Simulation summary

MS-B86bl predicts that FeCo3B4 (space group Pm) has a near-Fermi-level density of states (DOS, window half-width ≈ 0.4 eV) of 0.476 states/eV per atom, a spin polarization P close to the Fermi level of -22.02 % and a largest on-site spin moment of 1.354 μB.

PBEsol gives a neutral boron interstitial in CaY6Se8 (space group Fm-3m) (60-atom host supercell) (remark: doubtful) a near-Fermi-level density of states (DOS, window half-width ≈ 0.4 eV) of 0.347 states/eV per atom.

vdW-DF3-opt1 gives a neutral boron interstitial in Sc2Rh5P2 (space group P4/mmm) (36-atom host supercell) a near-Fermi-level density of states (DOS, window half-width ≈ 0.4 eV) of 0.485 states/eV per atom.

LDA predicts that Ti4MoWP4 (space group P4/m) has a near-Fermi-level density of states (DOS, window half-width ≈ 0.4 eV) of 0.587 states/eV per atom and an energy of mixing ΔE_mix (reference states: Ti2WP2 and Ti2MoP2, both in space group P4/mbm) of -0.868 meV per atom.

r2SCAN gives neutral zinc on the gold site (next to 1 Au and 11 Zn) in Au3Zn13 (space group Amm2) (32-atom host supercell) a near-Fermi-level density of states (DOS, window half-width ≈ 0.4 eV) of 0.280 states/eV per atom.

vdW-DF-cx predicts that an yttrium-on-barium substitution in Ba6Pt2Au (space group P-31m) (1 out of 18) has a near-Fermi-level density of states (DOS, window half-width ≈ 0.4 eV) of 0.575 states/eV per atom.

r2SCAN+SOC predicts that an iodine-on-sulfur substitution (site 2 of 6) in NbW3S6Te2 (space group P3m1) (1 out of 18) has a near-Fermi-level density of states (DOS, window half-width ≈ 0.4 eV) of 0.224 states/eV per atom.

r2SCAN+rVV10 gives a hafnium-on-manganese substitution in full-Heusler Co2MnGa (x_Hf = 25%) a near-Fermi-level density of states (DOS, window half-width ≈ 0.4 eV) of 0.661 states/eV per atom, a spin polarization P close to the Fermi level of 14.62 %, a net μ_spin per cell of 14.03 μB and a largest on-site spin moment of 3.138 μB.